bare Ru(0001) versus amorphous HfO2 with 6.7 OH per nm², initial uptake of HfCl4 after the inhibitor diethyl sulfide (100 Pa; a full layer wherever it stays), precursor at 10 Pa | transition-state theory on optB88-vdW//r²SCAN+rVV10 (no better than guessing on published processes) (remark: r2SCAN+rVV10 missed its lab check on sticking probabilities; first steps on ideal surfaces, not a film's selectivity; one patch of a glass that a learned potential made; the limits are for a further step that takes 1 s or no time; this approach missed its lab check on selectivity; uptake on HfO2 may be too high; uptake on Ru(0001) is rough) | lower limit of log10 of the uptake-rate ratio Ru(0001)/HfO$_2$ at 250 °C -9.3 | lower limit of log10 of the uptake-rate ratio Ru(0001)/HfO$_2$ at 350 °C -10.5 | upper end of the range of log10(rate on Ru(0001) / rate on HfO$_2$) for uptake at 250 °C 0.0 | upper end of the range of log10(rate on Ru(0001) / rate on HfO$_2$) for uptake at 350 °C 0.0